| Crystal | Space group | System | Functional | Result | experimental value |
|---|---|---|---|---|---|
| HfIr | P4/mmm | - | DFT-PBEsol | enthalpy of formation -0.90 eV atom⁻¹ | HfIr (phase not stated): formation enthalpy -196.1 kJ/mol (crystal structure not reported) |
| Ag2CoSnS4 | I-42m | -0.8% biaxial strain in the (100) plane | DFT-PBEsol | volume per atom 21.3 Å³/atom | - |
| Ca2AuSi | Fm-3m | - | DFT-HSE06 | average DOS within approximately ±0.2 eV of the Fermi level 0.368 states/eV per atom; avg. Fermi velocity vF 7.277 10⁵ m/s | - |
| ordered Sn0.5Si2.5N4 | Pm | - | DFT (LDA) | volume per atom 11.2 Å³/atom | - |
| SrAuPdSi2 | I-4m2 | - | TM | volume per atom 18.7 Å³/atom | - |
| LuInO2F2 | Pc | - | r²SCAN+D4 | static dielectric constant 10.8 | - |
| IrAlS | Pmn21 | - | DFT (LDA) | theoretical minimum direct energy gap 0.899 eV | - |
| CaRuNiSi2 | I-4m2 | - | DFT-PBEsol | theoretical energy gap 0.00 eV | - |